First-principles data

| Crystal | Space group | Method | Remark | Excess enthalpy over a mechanical mixture of Pm Sc2InGa3N6 and Pm Sc2InAl3N6 [meV/atom] |
|---|---|---|---|---|
| GaAl2InSc2N6 | Pm, no. 6 | optB88-vdW | doubtful: it includes the strain energy of another functional's geometry | 11.46 |